Compound & Symmetry & Method & Result \\
\hline
AgHg2PdF8 & P2/m & DFT-r2SCAN & occupation n_2p per F atom 5.6; normalized first moment of the occupied F 2p projected density of states about the VBM -4.34 eV \\
orthorhombic CsNaHgSe$_2$ & Cmme & r²SCAN+rVV10 & enthalpy of formation -1.00 eV per atom \\
triclinic SrRh$_2$(P$_2$O$_7$)$_2$ & P-1 & DFT-r2SCAN & electron DOS effective mass 2.4 m_0; effective DOS N$_c$ (T = 300 K) 9.5e+19 per cm³; splitting between the lowest and second-lowest conduction bands 0.36 eV; hole effective mass m$_h$* 3.1 m_0; density-of-states mass m$_d$* for holes 5.2 m_0; N$_v$ at room temperature 3e+20 per cm³ \\
orthorhombic ScCu$_2$Zn$_{10}$ & Fmmm & DFT-r2SCAN & plasma frequency 5.33 eV; √⟨v_F²⟩ 6.72 ×10⁵ m/s; ρ·λ 12.7 ×10⁻¹⁶ Ω m²; minimum plasma energy ħω_p 5.04 eV; plasma frequency along the direction where it is highest 5.79 eV; ρλ along the most favorable axis 11.7 ×10⁻¹⁶ Ω m² \\
C15H12BrClN2O3 & Cc & DFT-HSE06 & theoretical bandgap energy 3.26 eV \\
cubic Pb$_2$NiTeO$_6$ & Fm-3m & r²SCAN+U & average Bader charge of Pb 1.46 e; average Bader charge of Ni 1.43 e; average Bader charge of Te 3.45 e; average Bader charge of O -1.30 e \\
rhombohedral Ni$_2$PdSn$_4$ & R-3m & DFT-r2SCAN & C11 167 GPa; C12 91.5 GPa; C13 72.4 GPa; C33 190 GPa; C44 61.8 GPa; C14 -6.8 GPa \\
Ca2Mg2PuN4 & C2/m & DFT-r2SCAN & enthalpy of formation -1.16 eV per atom \\